First-principles data

With DFT (r2SCAN), we obtain for FrLiAmO3 (#63) a Js of 0.55 T and an electron spin polarisation at εF of 100 %.
With DFT (r2SCAN), we obtain for Sc3SeS2 (Immm) a Drude plasma frequency of 5.14 eV, an rms band velocity at the Fermi level of 6.00 ×10⁵ m/s, a product of resistivity and mean free path of 11.9 ×10⁻¹⁶ Ω m², a lowest free-carrier plasma energy of 3.72 eV, a Drude plasma energy (maximum over directions) of 6.15 eV and a ρλ product along the best axis of 8.82 ×10⁻¹⁶ Ω m².